Calculated properties

At the rev-vdW-DF2 level, ZnCl on Zn-precovered Ru(0001) (15.7 Zn/nm²) (surface cell area 1.02 nm²) (remark: this method missed its lab check on clean surfaces; an adsorbed state may be short-lived) shows a ΔE_ads relative to the clean surface (positive = weaker adsorption) of 0.80 eV.